When stishovite (SiO2) [P42/mnm] is calculated with MACE-MPA-0 (machine-learned potential), the energy relative to the Cc phase is 205.5 meV atom⁻¹.